DFT results

GGA-PBEsol predicts that a neutral Ta interstitial in TaRuSb (space group F-43m) (24-atom cell, from the pure elements) (remark: doubtful: it includes the strain energy of another functional's geometry) has a formation enthalpy of 2.55 eV.